Computed values

Q: What does LAK on r2SCAN geometries give for an O atom (bonded to 1 Ga and 2 Zn; 3.98 Å from the defect) at an O vacancy holding one H (charge +1; as H on metal; the missing O was bonded to 2 In and 1 Ga; nearest metals Ga at 1.8 Å, In at 2.0 Å, In at 2.4 Å, Zn at 3.2 Å and Zn at 3.3 Å) in a-InGaZnO$_{4}$ model prepared by cooling at 3 K/ps (remark: such values missed their lab check; a learned potential made the glass)?
A: The C_Q (e²qQ/h) of ¹⁷O is 4.93 MHz.